Computed values

1. F⁻ attack on B(OH)2–OSi(OH)3 with B–O bond rupture in water (molecular model of borosilicate glass), 2 further explicit waters, etchant at 1 mol/L, associative path: LC-ωPBE-D3(BJ)/SMD//B3LYP-D4 (remark: this method missed its lab check) overall free-energy barrier ΔG‡ (25 °C, largest climb from the reactants or any earlier minimum) 77.7 kJ/mol, log10 of the per-bond transition state theory rate in s⁻¹ at 25 °C in 1 M etchant -0.8
2. Ge–O bond cleavage in Ge(OH)F2-OSiH3 (a cluster model of SiGe oxide) by HF and H3O⁺ in aqueous solution, 3 further explicit waters, etchant at 1 mol/L, its parts already together, an alternative to the lowest path found, associative path: PBE0-D3(BJ)/SMD//B3LYP-D4 (remark: this method missed its lab check; rough, as a constrained structure stands in for a saddle) overall free-energy barrier ΔG‡ (25 °C, largest climb from the reactants or any earlier minimum) 38.6 kJ/mol
3. HF-induced Zr–N bond rupture in the oxidized zirconium nitride surface model Zr(OH)3-NHZr(OH)3 under aqueous conditions, 3 further explicit waters, etchant at 1 mol/L, a path on which the metal first binds the new group: ωB97M-V/C-PCM//B3LYP-D4 (remark: this method missed its lab check; the metal has fewer neighbors than in many solids, so may react far more easily than its film; the metal may hold too few waters; ωB97M-V's barriers on metals are below measured ones; forms with a further bridge, which can be much lower, were left out) overall free-energy barrier ΔG‡ (25 °C, largest climb from the reactants or any earlier minimum) 70.6 kJ/mol, log10 of the per-bond transition state theory rate in s⁻¹ at 25 °C in 1 M etchant 0.4
4. Si–O bond-breaking reaction with two HF in aqueous etching of SiO2, modeled by the Si(OH)F2-OSi(OH)3 cluster, 3 further explicit waters, etchant at 1 mol/L, its parts already together, associative path: ωB97M-V/C-PCM//B3LYP-D4 (remark: this method missed its lab check) overall free-energy barrier ΔG‡ (25 °C, largest climb from the reactants or any earlier minimum) 41.4 kJ/mol, common logarithm of the transition-state theory (TST) rate per bond per second with 1 molar pre-associated etchant at 25 °C 5.5
5. reaction of the SiCN model cluster Si(CH3)(OH)2-NHSiH3 with OH⁻ and N(CH3)4⁺ in water that breaks the Si–N bond, 3 further explicit waters, etchant at 1 mol/L, its parts already together, associative path: LC-ωPBE-D3(BJ)/SMD//B3LYP-D4 (remark: this method missed its lab check; ωB97M-V's Si-N barriers are far below those from measured etch rates) overall free-energy barrier ΔG‡ (25 °C, largest climb from the reactants or any earlier minimum) 72.7 kJ/mol, common logarithm of the transition-state theory (TST) rate per bond per second with 1 molar pre-associated etchant at 25 °C 0.1
6. water-induced Si–O bond scission in aqueous Si(OSiH3)(OH)2-OSiH3 (a molecular model of SiO2), 2 further explicit waters, in pure water, associative path: PBE0-D3(BJ)/SMD//B3LYP-D4 (remark: this method missed its lab check) overall free-energy barrier ΔG‡ (25 °C, largest climb from the reactants or any earlier minimum) 86.5 kJ/mol, log10(k_Eyring/s⁻¹) per bond at 25 °C in pure water -2.4
7. the aqueous cleavage of the Al-As bond of AlCl2(H2O)-AsH2 (a cluster model of AlAs) by H3PO4, 3 further explicit waters, etchant at 1 mol/L, an alternative to the lowest path found, a path on which the metal first binds the new group: PBE0-D3(BJ)/SMD//B3LYP-D4 (remark: this method missed its lab check; the metal has fewer neighbors than in many solids, so may react far more easily than its film; the metal may hold too few waters; ωB97M-V's barriers on metals are below measured ones) overall free-energy barrier ΔG‡ (25 °C, largest climb from the reactants or any earlier minimum) 54.8 kJ/mol
8. oxidation of the germanium model compound Ge(OH)F2–GeH3 at its Ge–Ge bond with AcOOH in water, 3 further explicit waters, etchant at 1 mol/L, multistep oxidation: PBE0-D3(BJ)/SMD//B3LYP-D4 (remark: this method missed its lab check; B3LYP-D4 and ωB97M-V disagree, so the saddle may be misplaced; ωB97M-V's barriers for Ge and SiGe are far above those from measured etch rates) overall free-energy barrier ΔG‡ (25 °C, largest climb from the reactants or any earlier minimum) 86.1 kJ/mol, log10 of the per-bond transition state theory rate in s⁻¹ at 25 °C in 1 M etchant -2.3
9. Zr-N scission by HF2⁻ at an oxidized Zr nitride surface (aqueous, cluster model ZrF3-NH2), 3 further explicit waters, etchant at 1 mol/L, a path on which the metal first binds the new group: ωB97M-V/C-PCM//B3LYP-D4 (remark: this method missed its lab check; the metal has fewer neighbors than in many solids, so may react far more easily than its film; the metal may hold too few waters; ωB97M-V's barriers on metals are below measured ones) overall free-energy barrier ΔG‡ (25 °C, largest climb from the reactants or any earlier minimum) 37.3 kJ/mol, log10 of the per-bond transition state theory rate in s⁻¹ at 25 °C in 1 M etchant 6.3
10. reaction of Si(OH)3-H with aqueous H3O⁺ that breaks the Si-H bond by acid hydrolysis, 3 further explicit waters, etchant at 1 mol/L, associative path: ωB97M-V/SMD//B3LYP-D4 (remark: this method missed its lab check; probably too high, as the hydronium must stay beside the bond) overall free-energy barrier ΔG‡ (25 °C, largest climb from the reactants or any earlier minimum) 121.0 kJ/mol, log10 of the per-bond transition state theory rate in s⁻¹ at 25 °C in 1 M etchant -8.4, log_10 of the second-order transition-state theory rate constant per bond in M⁻¹ s⁻¹ (25 °C, dilute limit) -8.4
11. aqueous Si-Si hydrolysis in SiGe modeled as the SiF3-Si(SiH3)2GeH3 cluster, 3 further explicit waters, in pure water, associative path: LC-ωPBE-D3(BJ)/SMD//B3LYP-D4 (remark: this method missed its lab check) overall free-energy barrier ΔG‡ (25 °C, largest climb from the reactants or any earlier minimum) 91.8 kJ/mol, log10(k_Eyring/s⁻¹) per bond at 25 °C in pure water -3.3
12. Si-Si oxidation in the SiH(SiH3)2-SiH3 silicon cluster model by H2O2(aq), 6 further explicit waters, etchant at 1 mol/L, an alternative to the lowest path found, one-step oxidation: ωB97M-V/SMD//B3LYP-D4 (remark: this method missed its lab check) overall free-energy barrier ΔG‡ (25 °C, largest climb from the reactants or any earlier minimum) 127.3 kJ/mol